Relaxed structures from a DFT study of Ni(CH3N(CH2)CH2CH2N(CH3)CH3)Cl2 adsorbed on Al-terminated NiAl(100)

They can include metastable forms and reference structures, such as a clean host or a free molecule. Learned potentials proposed many of the starting structures, and made any amorphous part.

A slab (Al72C6Cl2H15N2Ni55), relaxed in rev-vdW-DF2 with the first 72 atoms held:
152
Lattice="12.2214 0 0 0 12.2214 0 0 0 27.5" pbc="T T F"
Al 2.037 0 6
Al 6.111 0 6
Al 10.184 0 6
Al 0 2.037 6
Al 4.074 2.037 6
Al 8.148 2.037 6
Al 2.037 4.074 6
Al 6.111 4.074 6
Al 10.184 4.074 6
Al 0 6.111 6
Al 4.074 6.111 6
Al 8.148 6.111 6
Al 2.037 8.148 6
Al 6.111 8.148 6
Al 10.184 8.148 6
Al 0 10.184 6
Al 4.074 10.184 6
Al 8.148 10.184 6
Ni 0 0 7.44
Ni 4.074 0 7.44
Ni 8.148 0 7.44
Ni 2.037 2.037 7.44
Ni 6.111 2.037 7.44
Ni 10.184 2.037 7.44
Ni 0 4.074 7.44
Ni 4.074 4.074 7.44
Ni 8.148 4.074 7.44
Ni 2.037 6.111 7.44
Ni 6.111 6.111 7.44
Ni 10.184 6.111 7.44
Ni 0 8.148 7.44
Ni 4.074 8.148 7.44
Ni 8.148 8.148 7.44
Ni 2.037 10.184 7.44
Ni 6.111 10.184 7.44
Ni 10.184 10.184 7.44
Al 2.037 0 8.881
Al 6.111 0 8.881
Al 10.184 0 8.881
Al 0 2.037 8.881
Al 4.074 2.037 8.881
Al 8.148 2.037 8.881
Al 2.037 4.074 8.881
Al 6.111 4.074 8.881
Al 10.184 4.074 8.881
Al 0 6.111 8.881
Al 4.074 6.111 8.881
Al 8.148 6.111 8.881
Al 2.037 8.148 8.881
Al 6.111 8.148 8.881
Al 10.184 8.148 8.881
Al 0 10.184 8.881
Al 4.074 10.184 8.881
Al 8.148 10.184 8.881
Ni 0 0 10.321
Ni 4.074 0 10.321
Ni 8.148 0 10.321
Ni 2.037 2.037 10.321
Ni 6.111 2.037 10.321
Ni 10.184 2.037 10.321
Ni 0 4.074 10.321
Ni 4.074 4.074 10.321
Ni 8.148 4.074 10.321
Ni 2.037 6.111 10.321
Ni 6.111 6.111 10.321
Ni 10.184 6.111 10.321
Ni 0 8.148 10.321
Ni 4.074 8.148 10.321
Ni 8.148 8.148 10.321
Ni 2.037 10.184 10.321
Ni 6.111 10.184 10.321
Ni 10.184 10.184 10.321
Al 4.057 6.123 11.743
Al 10.188 8.127 11.748
Al 2.041 0.001 11.794
Al 6.11 0.005 11.793
Al 10.179 0.017 11.794
Al 4.059 2.029 11.785
Al 8.153 2.037 11.807
Al 12.195 2.024 11.802
Al 2.016 4.061 11.783
Al 6.123 4.07 11.756
Al 10.177 4.058 11.787
Al 0.007 6.092 11.777
Al 8.155 6.097 11.764
Al 2.034 8.144 11.773
Al 6.122 8.192 11.765
Al 0.03 10.187 11.758
Al 4.09 10.193 11.782
Al 8.139 10.201 11.768
Ni 4.069 4.127 13.135
Ni 6.118 6.168 13.138
Ni 10.223 10.139 13.089
Ni 10.172 6.128 13.201
Ni 0.014 8.107 13.246
Ni 4.083 8.129 13.171
Ni 8.089 0.052 13.331
Ni 1.944 1.99 13.336
Ni 6.132 2.046 13.305
Ni 12.209 4.042 13.27
Ni 8.128 4.051 13.306
Ni 2.032 6.12 13.316
Ni 8.146 8.131 13.254
Ni 2.047 10.19 13.278
Ni 0.02 12.217 13.329
Ni 4.092 12.191 13.308
Ni 10.155 2.03 13.388
Ni 6.167 10.236 13.353
Al 4.057 2.1 14.537
Al 2.076 4.072 14.611
Al 10.171 4.14 14.61
Al 6.052 4.163 14.553
Al 4.121 6.127 14.609
Al 8.125 6.109 14.625
Al 12.19 6.08 14.635
Al 6.102 8.14 14.628
Al 10.195 8.15 14.617
Al 2.068 8.164 14.634
Al 4.105 10.119 14.606
Al 12.176 10.141 14.582
Al 8.262 10.175 14.557
Al 10.185 12.122 14.598
Al 6.078 0.067 14.748
Al 12.178 2.045 14.747
Al 2.069 12.185 14.69
Al 8.138 2.057 14.803
Ni 2.265 2.156 16.066
C 7.579 1.622 16.739
N 6.479 0.555 16.781
H 5.196 2.962 16.76
H 7.923 11.223 16.932
Cl 1.996 11.817 16.904
Cl 0.001 2.373 17.002
H 4.396 0.366 17.128
H 7.223 2.53 17.243
H 3.659 4.666 17.159
H 8.43 1.254 17.334
H 6.263 10.753 17.418
C 7.013 11.558 17.451
C 5.233 0.927 17.573
C 4.87 2.412 17.661
N 3.403 2.657 17.802
C 3.221 4.115 18.005
H 2.149 4.343 18.069
H 5.384 2.88 18.525
H 7.271 11.791 18.498
H 5.375 0.544 18.596
H 2.995 0.893 18.925
H 3.722 4.439 18.938
C 2.893 1.978 19.018
H 1.829 2.214 19.137
H 3.449 2.332 19.907

A slab (Al72C6Cl2H15N2Ni55), relaxed in rev-vdW-DF2 with the first 72 atoms held:
152
Lattice="12.2214 0 0 0 12.2214 0 0 0 27.5" pbc="T T F"
Al 2.037 0 6
Al 6.111 0 6
Al 10.184 0 6
Al 0 2.037 6
Al 4.074 2.037 6
Al 8.148 2.037 6
Al 2.037 4.074 6
Al 6.111 4.074 6
Al 10.184 4.074 6
Al 0 6.111 6
Al 4.074 6.111 6
Al 8.148 6.111 6
Al 2.037 8.148 6
Al 6.111 8.148 6
Al 10.184 8.148 6
Al 0 10.184 6
Al 4.074 10.184 6
Al 8.148 10.184 6
Ni 0 0 7.44
Ni 4.074 0 7.44
Ni 8.148 0 7.44
Ni 2.037 2.037 7.44
Ni 6.111 2.037 7.44
Ni 10.184 2.037 7.44
Ni 0 4.074 7.44
Ni 4.074 4.074 7.44
Ni 8.148 4.074 7.44
Ni 2.037 6.111 7.44
Ni 6.111 6.111 7.44
Ni 10.184 6.111 7.44
Ni 0 8.148 7.44
Ni 4.074 8.148 7.44
Ni 8.148 8.148 7.44
Ni 2.037 10.184 7.44
Ni 6.111 10.184 7.44
Ni 10.184 10.184 7.44
Al 2.037 0 8.881
Al 6.111 0 8.881
Al 10.184 0 8.881
Al 0 2.037 8.881
Al 4.074 2.037 8.881
Al 8.148 2.037 8.881
Al 2.037 4.074 8.881
Al 6.111 4.074 8.881
Al 10.184 4.074 8.881
Al 0 6.111 8.881
Al 4.074 6.111 8.881
Al 8.148 6.111 8.881
Al 2.037 8.148 8.881
Al 6.111 8.148 8.881
Al 10.184 8.148 8.881
Al 0 10.184 8.881
Al 4.074 10.184 8.881
Al 8.148 10.184 8.881
Ni 0 0 10.321
Ni 4.074 0 10.321
Ni 8.148 0 10.321
Ni 2.037 2.037 10.321
Ni 6.111 2.037 10.321
Ni 10.184 2.037 10.321
Ni 0 4.074 10.321
Ni 4.074 4.074 10.321
Ni 8.148 4.074 10.321
Ni 2.037 6.111 10.321
Ni 6.111 6.111 10.321
Ni 10.184 6.111 10.321
Ni 0 8.148 10.321
Ni 4.074 8.148 10.321
Ni 8.148 8.148 10.321
Ni 2.037 10.184 10.321
Ni 6.111 10.184 10.321
Ni 10.184 10.184 10.321
Al 6.075 0.02 11.772
Al 12.218 1.99 11.763
Al 4.08 2.055 11.793
Al 8.127 2.07 11.753
Al 2.057 4.076 11.78
Al 6.1 4.081 11.791
Al 10.166 4.082 11.774
Al 0.02 6.107 11.754
Al 4.108 6.095 11.776
Al 8.146 6.116 11.8
Al 6.136 8.147 11.79
Al 10.206 8.134 11.761
Al 2.039 8.156 11.773
Al 4.045 10.182 11.789
Al 8.144 10.192 11.755
Al 12.217 10.192 11.782
Al 2.009 12.207 11.786
Al 10.2 12.199 11.771
Ni 8.117 0.054 13.096
Ni 4.033 -0.001 13.235
Ni 2.014 2.021 13.169
Ni 10.19 2.01 13.172
Ni 12.187 3.985 13.195
Ni 4.116 8.116 13.225
Ni 8.24 8.199 13.226
Ni 8.103 4.08 13.266
Ni 2.175 6.102 13.271
Ni 6.103 6.067 13.346
Ni 10.22 6.095 13.318
Ni 12.203 8.195 13.283
Ni 10.235 10.14 13.271
Ni 1.911 10.24 13.325
Ni 6.068 10.223 13.306
Ni 6.094 2.118 13.351
Ni 4.127 4.094 13.391
Ni 12.169 12.127 13.422
Al 0.107 6.043 14.447
Al 2.07 8.177 14.523
Al 8.166 10.282 14.522
Al 6.11 0.049 14.612
Al 10.069 0.014 14.604
Al 4.007 2.018 14.644
Al 8.188 2.014 14.592
Al 12.201 2.014 14.634
Al 2.015 4.021 14.593
Al 10.162 4.027 14.628
Al 8.18 6.149 14.625
Al 6.176 8.192 14.582
Al 4.008 10.172 14.609
Al 2.033 0.046 14.674
Al 4.107 6.158 14.735
Al 10.217 8.096 14.672
Al 6.163 4.094 14.781
Al 12.14 10.132 14.888
Ni 6.363 6.451 16.13
H 0.522 7.586 16.588
H 8.176 9.111 16.637
N 10.715 8.216 16.712
C 11.256 9.638 16.774
H 10.403 10.326 16.877
Cl 6.525 4.164 17.019
Cl 3.897 6.316 16.973
H 11.566 6.27 16.972
C 11.828 7.33 17.136
H 5.891 9.447 17.24
H 9.365 6.751 17.319
C 9.587 7.789 17.629
C 8.297 8.591 17.608
H 11.891 9.739 17.673
N 7.064 7.773 17.816
C 5.978 8.748 18.085
H 12.027 7.481 18.212
H 5.027 8.22 18.207
H 8.331 9.381 18.384
H 9.988 7.755 18.657
H 7.955 6.128 18.836
C 7.197 6.902 19.005
H 6.205 9.327 19.001
H 6.237 6.401 19.178
H 7.465 7.497 19.9

A slab (Al72C6Cl2H15N2Ni55), relaxed in rev-vdW-DF2 with the first 72 atoms held:
152
Lattice="12.2214 0 0 0 12.2214 0 0 0 27.5" pbc="T T F"
Al 2.037 0 6
Al 6.111 0 6
Al 10.184 0 6
Al 0 2.037 6
Al 4.074 2.037 6
Al 8.148 2.037 6
Al 2.037 4.074 6
Al 6.111 4.074 6
Al 10.184 4.074 6
Al 0 6.111 6
Al 4.074 6.111 6
Al 8.148 6.111 6
Al 2.037 8.148 6
Al 6.111 8.148 6
Al 10.184 8.148 6
Al 0 10.184 6
Al 4.074 10.184 6
Al 8.148 10.184 6
Ni 0 0 7.44
Ni 4.074 0 7.44
Ni 8.148 0 7.44
Ni 2.037 2.037 7.44
Ni 6.111 2.037 7.44
Ni 10.184 2.037 7.44
Ni 0 4.074 7.44
Ni 4.074 4.074 7.44
Ni 8.148 4.074 7.44
Ni 2.037 6.111 7.44
Ni 6.111 6.111 7.44
Ni 10.184 6.111 7.44
Ni 0 8.148 7.44
Ni 4.074 8.148 7.44
Ni 8.148 8.148 7.44
Ni 2.037 10.184 7.44
Ni 6.111 10.184 7.44
Ni 10.184 10.184 7.44
Al 2.037 0 8.881
Al 6.111 0 8.881
Al 10.184 0 8.881
Al 0 2.037 8.881
Al 4.074 2.037 8.881
Al 8.148 2.037 8.881
Al 2.037 4.074 8.881
Al 6.111 4.074 8.881
Al 10.184 4.074 8.881
Al 0 6.111 8.881
Al 4.074 6.111 8.881
Al 8.148 6.111 8.881
Al 2.037 8.148 8.881
Al 6.111 8.148 8.881
Al 10.184 8.148 8.881
Al 0 10.184 8.881
Al 4.074 10.184 8.881
Al 8.148 10.184 8.881
Ni 0 0 10.321
Ni 4.074 0 10.321
Ni 8.148 0 10.321
Ni 2.037 2.037 10.321
Ni 6.111 2.037 10.321
Ni 10.184 2.037 10.321
Ni 0 4.074 10.321
Ni 4.074 4.074 10.321
Ni 8.148 4.074 10.321
Ni 2.037 6.111 10.321
Ni 6.111 6.111 10.321
Ni 10.184 6.111 10.321
Ni 0 8.148 10.321
Ni 4.074 8.148 10.321
Ni 8.148 8.148 10.321
Ni 2.037 10.184 10.321
Ni 6.111 10.184 10.321
Ni 10.184 10.184 10.321
Al 0.022 6.116 11.738
Al 10.192 8.17 11.736
Al 6.102 0.003 11.789
Al 10.173 0.017 11.798
Al 4.079 2.026 11.804
Al 8.16 2.035 11.771
Al 12.208 2.033 11.768
Al 2.065 4.06 11.782
Al 6.103 4.079 11.784
Al 10.177 4.075 11.759
Al 4.086 6.1 11.801
Al 8.141 6.11 11.757
Al 2.048 8.15 11.777
Al 6.104 8.121 11.774
Al 0.006 10.189 11.77
Al 4.057 10.17 11.778
Al 8.131 10.221 11.777
Al 2.024 12.206 11.772
Ni 10.224 6.16 13.133
Ni 2.009 2.002 13.244
Ni 6.184 2.083 13.249
Ni 12.219 4.103 13.178
Ni 2.033 6.089 13.224
Ni 12.219 8.137 13.196
Ni 8.183 8.174 13.17
Ni 6.072 10.133 13.249
Ni 10.161 10.19 13.201
Ni 10.162 2.078 13.29
Ni 8.132 4.083 13.252
Ni 6.143 6.042 13.32
Ni 4.077 8.161 13.289
Ni 2.02 10.171 13.344
Ni 3.979 12.14 13.285
Ni 0.015 12.213 13.267
Ni 8.138 0.068 13.386
Ni 4.112 4.059 13.371
Al 6.034 12.202 14.539
Al 4.076 1.988 14.607
Al 12.195 2.091 14.59
Al 2.013 4.047 14.624
Al 10.207 4.175 14.577
Al 4.058 6.138 14.645
Al 12.217 6.113 14.613
Al 8.241 6.156 14.563
Al 1.997 8.104 14.618
Al 6.175 8.099 14.595
Al 10.19 8.157 14.607
Al 12.168 10.143 14.603
Al 8.13 10.179 14.62
Al 10.222 12.212 14.648
Al 1.987 0.007 14.691
Al 8.19 2.12 14.7
Al 4.072 10.133 14.706
Al 6.124 4.058 14.767
Ni 4.147 0.101 16.083
H 6.143 1.204 16.357
N 7.725 2.505 16.726
C 6.878 3.76 16.666
H 7.566 4.605 16.827
Cl 1.719 0.087 16.922
Cl 4.381 10.079 16.956
H 7.595 0.449 17.066
C 6.927 1.322 17.131
H 9.513 3.494 17.287
H 4.316 3.018 17.358
H 6.185 3.769 17.522
C 8.882 2.667 17.644
H 9.479 1.742 17.651
H 2.888 2.215 18.041
N 4.669 1.094 18.196
C 3.961 2.391 18.186
C 6.132 1.295 18.439
H 8.531 2.898 18.663
H 6.481 0.44 19.035
H 6.288 2.2 19.054
H 4.117 2.932 19.142
H 3.047 0.143 19.159
C 4.123 0.283 19.304
H 4.606 11.52 19.314
H 4.293 0.785 20.276

A slab (Al72C6Cl2H15N2Ni55), relaxed in rev-vdW-DF2 with the first 72 atoms held:
152
Lattice="12.2214 0 0 0 12.2214 0 0 0 27.5" pbc="T T F"
Al 2.037 0 6
Al 6.111 0 6
Al 10.184 0 6
Al 0 2.037 6
Al 4.074 2.037 6
Al 8.148 2.037 6
Al 2.037 4.074 6
Al 6.111 4.074 6
Al 10.184 4.074 6
Al 0 6.111 6
Al 4.074 6.111 6
Al 8.148 6.111 6
Al 2.037 8.148 6
Al 6.111 8.148 6
Al 10.184 8.148 6
Al 0 10.184 6
Al 4.074 10.184 6
Al 8.148 10.184 6
Ni 0 0 7.44
Ni 4.074 0 7.44
Ni 8.148 0 7.44
Ni 2.037 2.037 7.44
Ni 6.111 2.037 7.44
Ni 10.184 2.037 7.44
Ni 0 4.074 7.44
Ni 4.074 4.074 7.44
Ni 8.148 4.074 7.44
Ni 2.037 6.111 7.44
Ni 6.111 6.111 7.44
Ni 10.184 6.111 7.44
Ni 0 8.148 7.44
Ni 4.074 8.148 7.44
Ni 8.148 8.148 7.44
Ni 2.037 10.184 7.44
Ni 6.111 10.184 7.44
Ni 10.184 10.184 7.44
Al 2.037 0 8.881
Al 6.111 0 8.881
Al 10.184 0 8.881
Al 0 2.037 8.881
Al 4.074 2.037 8.881
Al 8.148 2.037 8.881
Al 2.037 4.074 8.881
Al 6.111 4.074 8.881
Al 10.184 4.074 8.881
Al 0 6.111 8.881
Al 4.074 6.111 8.881
Al 8.148 6.111 8.881
Al 2.037 8.148 8.881
Al 6.111 8.148 8.881
Al 10.184 8.148 8.881
Al 0 10.184 8.881
Al 4.074 10.184 8.881
Al 8.148 10.184 8.881
Ni 0 0 10.321
Ni 4.074 0 10.321
Ni 8.148 0 10.321
Ni 2.037 2.037 10.321
Ni 6.111 2.037 10.321
Ni 10.184 2.037 10.321
Ni 0 4.074 10.321
Ni 4.074 4.074 10.321
Ni 8.148 4.074 10.321
Ni 2.037 6.111 10.321
Ni 6.111 6.111 10.321
Ni 10.184 6.111 10.321
Ni 0 8.148 10.321
Ni 4.074 8.148 10.321
Ni 8.148 8.148 10.321
Ni 2.037 10.184 10.321
Ni 6.111 10.184 10.321
Ni 10.184 10.184 10.321
Al 6.097 4.076 11.75
Al 0 6.09 11.744
Al 2.023 0.008 11.797
Al 10.189 0.001 11.796
Al 4.043 2.036 11.778
Al 8.134 2.03 11.776
Al 12.217 2.029 11.793
Al 2.037 4.063 11.778
Al 10.181 4.057 11.768
Al 4.069 6.107 11.775
Al 8.159 6.137 11.767
Al 2.072 8.155 11.761
Al 6.121 8.154 11.778
Al 10.179 8.152 11.764
Al 0 10.196 11.768
Al 4.095 10.194 11.803
Al 8.164 10.181 11.77
Al 6.098 12.218 11.792
Ni 0.033 8.1 13.084
Ni 6.036 2.078 13.214
Ni 8.151 4.115 13.184
Ni 12.203 4.1 13.192
Ni 2.047 6.118 13.238
Ni 6.119 6.113 13.156
Ni 4 0.045 13.34
Ni 2.037 2.031 13.345
Ni 10.132 2.004 13.301
Ni 4.053 4.056 13.304
Ni 10.178 6.096 13.259
Ni 4.08 8.125 13.307
Ni 8.201 8.176 13.326
Ni 6.206 10.149 13.255
Ni 2.056 10.201 13.26
Ni 10.155 10.204 13.288
Ni 8.174 12.189 13.297
Ni 12.212 12.205 13.339
Al 6.101 0.011 14.565
Al 8.058 2.074 14.577
Al 12.192 2.096 14.603
Al 1.977 4.101 14.617
Al 6.144 4.12 14.577
Al 10.167 4.06 14.624
Al 0.008 6.127 14.62
Al 4.1 6.086 14.642
Al 8.133 6.112 14.638
Al 6.139 8.092 14.624
Al 10.294 8.13 14.572
Al 1.999 8.151 14.617
Al 0.01 10.074 14.558
Al 4.135 10.17 14.609
Al 10.201 0.005 14.745
Al 4.08 2.058 14.707
Al 8.176 10.201 14.733
Al 1.992 12.197 14.721
Ni 4.259 12.014 16.085
C 9.723 11.759 16.673
N 8.601 10.715 16.764
Cl 4.408 2.147 16.933
H 6.237 9.653 16.858
H 7.101 12.197 16.897
Cl 1.835 12.124 16.968
H 10.014 9.176 17.106
H 9.4 0.434 17.227
H 10.599 11.357 17.206
H 4.037 9.132 17.36
H 8.339 8.731 17.518
C 9.078 9.544 17.549
C 7.444 11.33 17.491
C 6.299 10.352 17.713
N 4.961 10.982 17.852
C 4.02 9.875 18.17
H 3.005 10.27 18.269
H 7.829 11.722 18.45
H 6.489 9.743 18.619
H 9.272 9.846 18.593
H 5.649 0.531 18.809
C 4.966 11.917 18.999
H 3.956 0.102 19.133
H 4.324 9.383 19.113
H 5.275 11.387 19.921
